Computed values

compound, space group, theory, remark, electron band mass [mₑ]
GeSi9, R3m, r2SCAN, -, 0.26
BaCdOPo, P63mc, AM05, -, 0.10
Zn2AsBr, I-42d, PBEsol, -, 0.10
AlGa3Se4Te2, Cm, r2SCAN, -, 0.20
Cu2CdSiSe2Te2, Fmm2, r2SCAN, -, 0.10
Al7P4Sb3, R3m, r2SCAN, -, 0.37
CdAlInGeSbAs3, P1, r2SCAN, -, 0.04
Pb2Zn2S3Te, Pm, r2SCAN+rVV10, -, 0.46
Zn2SiS4, Fd-3m, r2SCAN, -, 0.20
BeHg3S2Se2, Fmm2, r2SCAN, -, 0.07
LaAgOSe, P4/nmm, r2SCAN, -, 0.29
NaCuHgGeSSe3, P1, TASK, -, 0.16
mercury lead iodide (HgPb2I4), C2/m, rev-vdW-DF2, -, 0.34
K3Au3H4F2, Cm, TASK, doubtful, 0.90
Al4PAs2Sb, I-42m, HSE06, -, 0.26
BaLaCuSe3, Cmcm, r2SCAN+D3(BJ), -, 0.63
Hf3TeSe5, P31m, GAM, -, 0.46
cesium sodium osmium oxide (CsNaOsO4), I-4, PBEsol, doubtful: two programs disagree under PBEsol, 3.62
Y2S2Te, P-3m1, PBEsol, -, 0.60
Sr4SeS3, Cmmm, PBEsol, doubtful, 0.39
barium strontium zirconium oxide (BaSrZr2O6), R3, PBEsol, -, 0.50
Na2ZnGeTe4, I-4, SCAN+rVV10, -, 1.10
magnesium nickel oxide (MgNi2O3), C2/m, optPBE-vdW, doubtful, 1.56
magnesium gallium niobium oxide (Mg4GaNbO8), F-43m, PBEsol, doubtful, 2.82